CaPtSiGe2 (I4mm), +2.4% biaxial strain in the (110) plane, other dimensions held | PET-OMat-S (machine-learned potential) | strain energy Es 12.90 meV/atom | average in-plane stress (σxx + σyy)/2 (tensile > 0) 4.126 GPa
rubidium platinum selenide Rb2PtSe2 (Immm), +3.6% biaxial strain in the (100) plane, other dimensions held | r²SCAN | strain energy Es 13.85 meV/atom | average in-plane stress (σxx + σyy)/2 (tensile > 0) 1.906 GPa
ottemannite tin sesquisulfide (Pnma), -1.5% biaxial strain in the (001) plane | rVV10 | strain energy Es 2.185 meV/atom | average in-plane stress (σxx + σyy)/2 (tensile > 0) -0.968 GPa
chalcopyrite-type zinc silicon phosphide, -1% biaxial strain in the (100) plane | PET-OMAD-S (machine-learned potential) | strain energy Es 1.576 meV/atom | average in-plane stress (σxx + σyy)/2 (tensile > 0) -1.401 GPa
PbSn4SeTe4 (I4mm), +2% biaxial strain in the (100) plane | r²SCAN | strain energy Es 4.345 meV/atom | average in-plane stress (σxx + σyy)/2 (tensile > 0) 1.040 GPa
Ir5Al4Ge (P4/mmm), -2% uniaxial strain along [110] | HISS (remark: doubtful) | strain energy Es 5.457 meV/atom
Be2Zn2TeSe3 (Pm), +2% biaxial strain in the (100) plane | r²SCAN+SOC | strain energy Es 7.483 meV/atom | average in-plane stress (σxx + σyy)/2 (tensile > 0) 2.731 GPa
Zn4SSeTe2 (Cm), +3% uniaxial strain along [010] | r²SCAN | strain energy Es 4.935 meV/atom | uniaxial stress σ (positive in tension) 2.090 GPa
wurtzite AlSb (P63mc), +1.5% biaxial strain in the (0001) plane | rSCAN | strain energy Es 5.154 meV/atom | average in-plane stress (σxx + σyy)/2 (tensile > 0) 1.838 GPa
zinc-blende CdS (F-43m), -1% uniaxial strain along [001] | r²SCAN+D3(BJ) | strain energy Es 0.215 meV/atom | uniaxial stress σ (positive in tension) -0.239 GPa
MgLa2Y (P4mm), +0.8% biaxial strain in the (001) plane | MACE-MPA-0 (machine-learned potential) | strain energy Es 0.329 meV/atom | average in-plane stress (σxx + σyy)/2 (tensile > 0) 0.209 GPa
intermetallic Mg4LaY (F-43m), -4.5% biaxial strain in the (110) plane | PET-MAD-S 1.6 (machine-learned potential) | strain energy Es 28.19 meV/atom | average in-plane stress (σxx + σyy)/2 (tensile > 0) -3.812 GPa
TiO2-II (Pbcn), +1.2% uniaxial strain along [010] | PBEsol+U | strain energy Es 0.947 meV/atom | uniaxial stress σ (positive in tension) 2.610 GPa
D022 VNi3, -0.8% uniaxial strain along [001] | CHGNet 0.3.0 (machine-learned potential) | strain energy Es 0.108 meV/atom | uniaxial stress σ (positive in tension) -0.359 GPa
beryllium zinc sulfide BeZn4S5 (I-4m2), +2.4% biaxial strain in the (001) plane, other dimensions held | GGA-PBEsol | strain energy Es 11.07 meV/atom | average in-plane stress (σxx + σyy)/2 (tensile > 0) 3.875 GPa
Zn6SeSTe4 (I222), -2.4% biaxial strain in the (010) plane, other dimensions held | PET-OMat-S+D3(BJ) (machine-learned potential) | strain energy Es 12.63 meV/atom | average in-plane stress (σxx + σyy)/2 (tensile > 0) -3.895 GPa
Ge5Si3 (R3m), +2.4% uniaxial strain along [11-20] | PET-OMAD-S (machine-learned potential) | strain energy Es 4.128 meV/atom | uniaxial stress σ (positive in tension) 2.529 GPa
Ta2GaC MAX phase (P63/mmc), +1.2% biaxial strain in the (0001) plane | SevenNet-l3i5 (machine-learned potential) | strain energy Es 2.797 meV/atom | average in-plane stress (σxx + σyy)/2 (tensile > 0) 2.537 GPa
beta-gallium(III) nitride, +3% uniaxial strain along [111], other dimensions held | WC | strain energy Es 12.23 meV/atom | uniaxial stress σ (positive in tension) 11.11 GPa
Ag2Al2STeSe2 (C2), +0.5% biaxial strain in the (001) plane | r²SCAN | strain energy Es 0.284 meV/atom | average in-plane stress (σxx + σyy)/2 (tensile > 0) 0.356 GPa
CsRb2At3 (P-3m1), +1% biaxial strain in the (0001) plane | GGA-PBEsol | strain energy Es 0.299 meV/atom | average in-plane stress (σxx + σyy)/2 (tensile > 0) 0.093 GPa
AlSiP (P3m1), -1.5% biaxial strain in the (0001) plane | r²SCAN | strain energy Es 6.220 meV/atom | average in-plane stress (σxx + σyy)/2 (tensile > 0) -3.304 GPa
Cd4Hg2S3TeSe2 (Cm), -2.4% biaxial strain in the (001) plane | r²SCAN | strain energy Es 8.464 meV/atom | average in-plane stress (σxx + σyy)/2 (tensile > 0) -2.021 GPa
copper(I) oxide (Pn-3m), +3% biaxial strain in the (110) plane, other dimensions held | GGA-PBEsol | strain energy Es 17.52 meV/atom | average in-plane stress (σxx + σyy)/2 (tensile > 0) 6.999 GPa